| compound | symmetry | case | functional | remark | energy of substitution [eV] |
|---|---|---|---|---|---|
| trigonal Mg3 O2 Se1 | P-3m1, no. 164 | P replacing O (P_O), 1 in 8 | PBEsol | doubtful: it includes the strain energy of another functional's geometry | 4.9 |
| hexagonal C1 Nb2 P1 | P6_3/mmc, no. 194 | B replacing C (B_C), 1 in 8 | PBEsol | - | -0.2 |
| cubic Ba1 O3 Ta1 | Pm-3m, no. 221 | Sr replacing Ba (Sr_Ba), 1 in 8 | PET-OMAD-S (machine-learned potential) | - | 0.1 |
| cubic ordered Ba0.5Sr0.5 | Pm-3m, no. 221 | K replacing Ba (K_Ba), 1 in 16 | MACE-MPA-0 (machine-learned potential) | - | 0.3 |
| LiLaSb2 | P4/nmm | Y substituting for La, 1 in 8 | RPBE | doubtful: it includes the strain energy of another functional's geometry | 0.4 |
| 4H-ZnS | P63mc | Ga substituting for Zn (site 1 of 2), 1 in 16 | PBE | doubtful: it includes the strain energy of another functional's geometry | 1.6 |
| triclinic ordered In0.25Ga0.25Al0.5Sb | P1, no. 1 | Zn replacing Al (Zn_Al) (site 2 of 2), 1 in 8 | PBE | doubtful | 0.4 |
| orthorhombic SrCuO2 | - | K replacing Sr (K_Sr), 1 in 8 | PBE | doubtful: it includes the strain energy of another functional's geometry | 2.7 |